Simulation summary

HfO2 (Pca21) / HISS / calculated largest spacing between adjacent energy levels near the Fermi level: 6.978 eV / calculated energy separation between the highest filled and lowest empty states: 6.978 eV [lab value: HfO2 (amorphous): band gap = 5.7 eV (electron energy loss spectroscopy)]
tetragonal La₂Rh₂Pd (P4/mbm), (101) face, film 6.9 angstroms in thickness / optB88-vdW (remark: doubtful: it includes the strain energy of another functional's geometry) / surface energy per unit area: 1.28 J/m2
monoclinic CuSeO₄ (copper selenate) (C2/c), neutral Heᵢ, 36 atoms per supercell / DFT-LDA / net spin magnetic moment per cell: 6 μB / highest spin moment of any atom: 0.584 μB
monoclinic Y₄CSeS₂ (P2/m), Br(S) (site 2 of 2), 1 of 8 replaced / GGA-PBEsol / substitution energy E_sub: 0.91 eV
Ca3Al2Ge4 (C2/m), (010) surface, 4.1 Å film / GGA-PBEsol / surface energy per unit area: 0.98 J/m2
monoclinic BaNiSiGe (Pm) / GGA-PBEsol / crystallographic density Dx: 6.068 g/cm3 / average distance from each atom to its closest neighbor: 2.598 angstrom / average bond length from Ge to its 3 closest atoms: 2.480 angstrom / average bond length from Si to its 3 closest atoms: 2.453 angstrom
hexagonal CaC₆ (P6₃/mmc) / AM05 / DOS near EF (about ±0.4 eV): 0.195 states/eV per atom
tetragonal Sc₃Ga₃Al₂N₈ (P4̄), neutral Ga(Sc) (site 1 of 2), 32 atoms per supercell / sX-LDA / calculated largest spacing between adjacent energy levels near the Fermi level: 3.632 eV / calculated energy separation between the highest filled and lowest empty states: 3.632 eV
monoclinic Li₅RuO₄ (C2/m) / HSE06 hybrid DFT / average bond length from Li to its 4 closest atoms: 1.972 angstrom
Zr2NbTe6 (C2/m) / HSE06+D3(BJ) (remark: doubtful: it includes the strain energy of another functional's geometry) / heat of formation: -0.79 eV/atom
rhombohedral TaMoS₄ (R3m), Sb(Ta), 1 of 4 replaced / DFT-LDA (remark: doubtful: it includes the strain energy of another functional's geometry) / substitution energy E_sub: 5.26 eV
cubic ScTiCo₂ (Fm3̄m), (110) face, film 6.4 angstroms in thickness / DFT-LDA (remark: doubtful: it includes the strain energy of another functional's geometry) / surface energy per unit area: 2.22 J/m2